Computed values

Mn3Ni [Pm-3m] by GGA-PBE (remark: doubtful: it includes the strain energy of another functional's geometry) → heat of formation 0.0 eV per atom